| formula | system | functional | remark | thermochemical threshold energy at 0 K [eV] |
|---|---|---|---|---|
| gas-phase dissociative electron attachment e⁻ + HfCl2(OiPr) → HfCl2 + OiPr⁻ | - | PBE0-D3(BJ)//ωB97X-D3(BJ) | not checked against measurements | 3.66 |
| gas-phase dissociative ionization e⁻ + Mo(NMe2)2 → Mo(NMe2)⁺ + NMe2 + 2 e⁻ | - | PBE0-D3(BJ)//ωB97X-D3(BJ) | not checked against measurements | 9.18 |
| gas-phase negative ion formation via e⁻ + CrS₃ → CrS₂ + S⁻ | - | ωB97M-V//ωB97X-D3(BJ) | not checked against measurements; unsure, as CCSD(T) disagrees; spin-contaminated | 0.71 |
| gas-phase dissociative ionization e⁻ + ZrMeF → ZrF⁺ + CH3 + 2 e⁻ | - | r²SCAN-D4//ωB97X-D3(BJ) | not checked against measurements; a ground state's spin is unsure | 9.62 |
| Cl-atom loss on electron ionization of gaseous AsH₂Cl (products: AsH₂⁺ + Cl + 2 e⁻) | - | PBE0-D3(BJ)//ωB97X-D3(BJ) | not checked against measurements | 12.63 |
| HfCl⁺ + NH₂ + 2e⁻ channel in electron ionization of gas-phase HfCl(NH₂) | - | B2GP-PLYP-D3(BJ)//ωB97X-D3(BJ) | not checked against measurements; the spin-orbit correction may lower a closed shell slightly too much | 11.57 |
| the gas-phase dissociative ionization e⁻ + CH2=C=CH2 → CH2C≡CH⁺ + H + 2 e⁻ | parent molecule: allene | r²SCAN-D4//ωB97X-D3(BJ) | - | 12.52 |
| the gas-phase ion-pair formation e⁻ + MoCpF2 → MoCpF⁺ + F⁻ + e⁻ | - | PBE0-D3(BJ)//ωB97X-D3(BJ) | not checked against measurements; a ground state's spin is unsure | 8.10 |
| gas-phase negative ion formation via e⁻ + TaF₃Cl → TaF₃ + Cl⁻ | - | ωB97M-V//ωB97X-D3(BJ) | not checked against measurements | 0.49 |
| gas-phase dissociative ionization e⁻ + nPrCOOH → CH3CH2CH2CO + OH⁺ + 2 e⁻ | parent molecule: butyric acid | B2GP-PLYP-D3(BJ)//ωB97X-D3(BJ) | this method's mean absolute error is over its lab check's limit | 17.48 |
| the gas-phase ion-pair formation e⁻ + InMe2(CH2SiMe3) → InMe2⁺ + CH2SiMe3⁻ + e⁻ | - | r²SCAN-D4//ωB97X-D3(BJ) | not checked against measurements | 7.71 |
| gas-phase dissociative electron attachment e⁻ + GaCpCl2 → GaCl2⁻ + Cp | - | PBE0-D3(BJ)//ωB97X-D3(BJ) | not checked against measurements | -0.40 |
| gas-phase dissociative electron attachment e⁻ + CoCp(C2H4)2 → Co(C2H4)2 + Cp⁻ | - | r²SCAN-D4//ωB97X-D3(BJ) | not checked against measurements; the double hybrid and the other functionals disagree | 1.27 |
| SiCl₃⁺ + NSi₂H₆ + 2e⁻ channel in electron ionization of gas-phase SiCl₃(NSi₂H₆) | - | r²SCAN-D4//ωB97X-D3(BJ) | not checked against measurements | 12.53 |
| gas-phase dissociative electron attachment e⁻ + GeHMe → GeH + CH3⁻ | - | ωB97M-V//ωB97X-D3(BJ) | not checked against measurements | 2.64 |
| the gas-phase dissociative ionization e⁻ + TiCl3(NEt2) → TiCl3⁺ + NEt2 + 2 e⁻ | - | B2GP-PLYP-D3(BJ)//ωB97X-D3(BJ) | not checked against measurements | 12.19 |